PBE predicts that a neutral vacant cobalt site in tetragonal NiCo2S4 (nickel cobalt sulfide) (I41/amd) (28 atoms per supercell) has a mean radial shift ⟨Δr⟩ of the defect's first neighbours (negative if inward) of 0.055 Å and a maximum host-atom displacement Δr_max of 0.092 Å.
r2SCAN gives a neutral magnesium-on-antimony antisite in orthorhombic Mg6GaSb (Pmm2) (32 atoms per supercell) a mean radial shift ⟨Δr⟩ of the defect's first neighbours (negative if inward) of -0.024 Å and a maximum host-atom displacement Δr_max of 0.060 Å.
PBEsol predicts that a neutral vacant oxygen site (site 4 of 5) in orthorhombic Pb2TiSnO6 (Amm2) (30 atoms per supercell) has a mean radial shift ⟨Δr⟩ of the defect's first neighbours (negative if inward) of -0.309 Å and a maximum host-atom displacement Δr_max of 0.314 Å.
PBE gives a neutral vacant yttrium site in rhombohedral YSc2InN4 (R3m) (32 atoms per supercell) a mean radial shift ⟨Δr⟩ of the defect's first neighbours (negative if inward) of 0.135 Å and a maximum host-atom displacement Δr_max of 0.158 Å.
PBE predicts that a neutral carbon-on-nitrogen antisite in trigonal ZrTaCN (P3m1) (36 atoms per supercell) has a mean radial shift ⟨Δr⟩ of the defect's first neighbours (negative if inward) of -0.007 Å and a maximum host-atom displacement Δr_max of 0.024 Å.
rev-vdW-DF2 predicts that a neutral vacant nitrogen site in r-boron nitride (32 atoms per supercell) has a mean radial shift ⟨Δr⟩ of the defect's first neighbours (negative if inward) of -0.099 Å and a maximum host-atom displacement Δr_max of 0.099 Å.
PBE gives a neutral vacant tellurium site (site 5 of 6) in orthorhombic BiInSb2Te6 (Imm2) (30 atoms per supercell) a mean radial shift ⟨Δr⟩ of the defect's first neighbours (negative if inward) of -0.222 Å and a maximum host-atom displacement Δr_max of 0.683 Å.
PBE predicts that a neutral aluminum-on-tungsten antisite in hexagonal WAl5 (P6322) (36 atoms per supercell) has a mean radial shift ⟨Δr⟩ of the defect's first neighbours (negative if inward) of 0.035 Å and a maximum host-atom displacement Δr_max of 0.070 Å.
PBE predicts that a neutral vacant oxygen site (site 2 of 5) in triclinic CaGe2O5 (32 atoms per supercell) has a mean radial shift ⟨Δr⟩ of the defect's first neighbours (negative if inward) of -0.016 Å and a maximum host-atom displacement Δr_max of 0.264 Å.
PBE+D3(BJ) gives a neutral selenium-on-tungsten antisite in trigonal WMoS2Se2 (P3m1) (24 atoms per supercell) a mean radial shift ⟨Δr⟩ of the defect's first neighbours (negative if inward) of 0.074 Å and a maximum host-atom displacement Δr_max of 0.142 Å.
r2SCAN predicts that a neutral vacant aluminum site in cubic ZnAl2S4 (zinc thioaluminate) (Fd-3m) (28 atoms per supercell) has a mean radial shift ⟨Δr⟩ of the defect's first neighbours (negative if inward) of 0.099 Å and a maximum host-atom displacement Δr_max of 0.205 Å.
PBEsol gives a neutral vacant lithium site (next to 4 Li and 4 Rh) in cubic Li2RhGa (F-43m) (32 atoms per supercell) a mean radial shift ⟨Δr⟩ of the defect's first neighbours (negative if inward) of -0.107 Å and a maximum host-atom displacement Δr_max of 0.121 Å.